First-principles data

At the hybrid DFT (HSE06) level, FrICl2 (R-3m) shows a formation energy of -1.2 eV/atom. At the DD-r²SCANH level, BiSeCl (P21/m) shows a calculated electronic band gap of 1.9 eV. According to HSE12, the (110) face of V2Pt (I4/mmm) (9.3 Å film) (remark: doubtful: it includes the strain energy of another functional's geometry) has a surface energy σ of 2.8 J/m². According to revTPSS, the (100) face of Si (P21/m) (14.2 Å film, hydrogen-capped) has a valence band maximum below the vacuum level of 5.0 eV. According to optPBE-vdW, a nanosheet of PuI3 (Cmcm) (2 layers) (remark: doubtful) has a DOS within ~0.2 eV of EF of 1.706 states/eV per atom and a spin polarization near the Fermi level of 100 %. At the r²SCANh level, BaSrCu2O8 (P1) shows a calculated electronic band gap of 1.9 eV. At the r²SCAN+D3(BJ)-ATM+SOC level, a neutral vacant arsenic site (site 3 of 3) in Ga6NP2As3 (C2) (36-atom cell, from the pure elements) (remark: doubtful: it includes the strain energy of another functional's geometry) shows a ΔEf of 3.3 eV. At the hybrid DFT (HSE06) level, the (100) face of CaIr2GaSi (P4/nmm) (4.1 Å film) shows a work function of 3.8 eV. According to r²SCAN+SOC, Ti15Te11Br (Cm) has a DOS within ~0.4 eV of EF of 0.806 states/eV per atom. According to r²SCAN+D3(BJ), a nanosheet of SbSeCl (R-3m) (2 layers) has a CBM depth below vacuum of 4.5 eV. According to DFT (r2SCAN), CsK5S6 (Amm2) has an excess enthalpy over a mechanical mixture of P-62m KS and P-62m CsS of 7.012 meV/atom. According to DFT-PBEsol, a neutral molybdenum-on-titanium antisite (12-fold site) in Ti3WMo2B4 (Amm2) (30-atom cell, from the pure elements) has a ΔEf of 0.6 eV. At the DFT (r2SCAN) level, Mg3PdAu5Zn3 (Imm2) shows a DOS within ~0.4 eV of EF of 0.253 states/eV per atom and a maximum zone-centre phonon frequency ω_max of the modelled cell of 267.7 cm-1. According to DFT (r2SCAN), a neutral palladium-on-gallium antisite in Pd4GaAl3 (R3) (32-atom cell) has an average displacement of first-nearest-neighbor atoms away from the defect site of 0.105 Å and a largest displacement magnitude among host-lattice atoms of 0.170 Å. At the hybrid DFT (HSE06) level, a neutral vacant lanthanum site in La2RhNi8Al (Cmmm) (36-atom cell) shows a DOS within ~0.4 eV of EF of 0.586 states/eV per atom. According to SevenNet-l3i5 (machine-learned potential), chromium on the molybdenum site (site 2 of 2) in VMo2TaS8 (Pmm2) (1 in 4) (remark: doubtful: it includes the strain energy of another functional's geometry) has an energy of substitution of 1.1 eV.